Compound & Symmetry & Case & Theory & Calculated energy gap [eV] & measured \\
\hline
bixbyite diindium trioxide & Ia$\bar{3}$ & - & HSE06@PBE & 2.52 & band gap 2.7 eV (bixbyite, indirect, from optical absorption, approximate) \\
Zr$_{3}$SnO$_{8}$ & I$\bar{4}$2m & - & HSE06@PBE & 5.41 & - \\
Ga$_{3}$PAs$_{2}$ & P3m1 & - & PBE & 0.83 & - \\
Sn$_{3}$S$_{2}$Se$_{4}$ & P$\bar{3}$m1 & - & rev-vdW-DF2 & 0.47 & - \\
ilmenite-type SnMnO$_{3}$ & - & at 2.5 GPa & r2SCAN+rVV10 & 0.71 & - \\
Li4TaCo3O8 & R-3m & -3% uniaxial strain along [0001] & PBEsol & 0.00 & - \\
RbNiCl3 & P63/mmc & - & PBEsol0 & 4.68 & - \\
Ge$_{2}$CO$_{6}$ & C222 & on the lattice of Si2CO6 & HSE06@PBE & 6.12 & - \\